Calculated properties

formula, case, functional, remark, result
"O-precovered Ru(0001) (0.25 ML, hcp sites, 2×2)", "C atom (bonded to H, 2 C and Ru; one of 4 alike) of intact adsorbed tricarbonyl(1,3-cyclohexadiene)ruthenium, coverage 0.99 per nm²", r2SCAN ΔSCF on r2SCAN+rVV10 geometries, not checked against measurements, "core-level C 1s binding-energy shift (relative to C bonded to H, 2 C and Ru in gaseous Ru(chd)(CO)3, 1.43, 1.51 and 2.22 Å from its heavy neighbours, after adding the adsorbate-free surface's work function) -1.01 eV; initial-state part of the C 1s shift (relative to C bonded to H, 2 C and Ru in gaseous Ru(chd)(CO)3, 1.43, 1.51 and 2.22 Å from its heavy neighbours, after adding the adsorbate-free surface's work function) 1.01 eV; final-state (screening) part of the C 1s shift (relative to C bonded to H, 2 C and Ru in gaseous Ru(chd)(CO)3, 1.43, 1.51 and 2.22 Å from its heavy neighbours, after adding the adsorbate-free surface's work function) -2.02 eV"
α-cristobalite SiO2(101) with 4.9 single silanols per nm², "C atom (in C9H27N3Sn; bonded to 3 H and N; one of 6 alike) of reacted Sn(iPr)(NMe2)3 (turned into C9H27N3Sn (with H2 from the slab, on O)), coverage 0.61 per nm²", r2SCAN ΔSCF on r2SCAN+rVV10 geometries, not checked against measurements; other products may be lower, core-level C 1s binding-energy shift (relative to C bonded to 3 H and N in gaseous Sn(iPr)(NMe2)3) 0.85 eV; initial-state part of the C 1s shift (relative to C bonded to 3 H and N in gaseous Sn(iPr)(NMe2)3) 1.39 eV; final-state (screening) part of the C 1s shift (relative to C bonded to 3 H and N in gaseous Sn(iPr)(NMe2)3) -0.54 eV
bare Ir(111), "C atom (bonded to O and Mo; one of 3 alike) of intact adsorbed Mo(CO)6, coverage 0.98 per nm²", RPBE ΔSCF on r2SCAN+rVV10 geometries, "not checked against measurements; at best metastable, as a reacted form is lower", "core-level C 1s binding-energy shift (relative to C bonded to O and Mo in gaseous hexacarbonylmolybdenum, after adding the adsorbate-free surface's work function) -2.22 eV"
bare (100) face of MgO, "C atom (bonded to 3 H and C; one of 4 alike) of intact adsorbed Zr(NEtMe)4, coverage 0.71 per nm²", r2SCAN ΔSCF on r2SCAN+rVV10 geometries, not checked against measurements, core-level C 1s binding-energy shift (relative to C bonded to 3 H and C in gaseous Zr(NEtMe)4) -0.82 eV; initial-state part of the C 1s shift (relative to C bonded to 3 H and C in gaseous Zr(NEtMe)4) 0.12 eV; final-state (screening) part of the C 1s shift (relative to C bonded to 3 H and C in gaseous Zr(NEtMe)4) -0.94 eV